At the r2SCAN+rVV10 with HSE06 band edges level, ZrS2 on Mo0.5W0.5Se2 (remark: this method failed a lab check: barrier for holes) shows a band offset VBM(Mo0.5W0.5Se2) − VBM(ZrS2) of 1.48 eV. According to r2SCAN+rVV10 with HSE06 band edges, CuInS2(110) with a KF(100) overlayer has a band offset VBM(KF) − VBM(CuInS2) of -4.92 eV and a band offset CBM(KF) − CBM(CuInS2) of 2.29 eV. At the r2SCAN+rVV10 level, YF3(101)/KHoS2(0001) shows a W_sep of 0.548 J m-2, a minimum distance across the interface d_min of 2.41 Å and an interface dipole potential step ΔV of 3.60 eV. According to r2SCAN+rVV10, Nb(100)/ZnGa2S4(100) (remark: this method failed a lab check: work of separation) has a W_sep of 2.89 J m-2.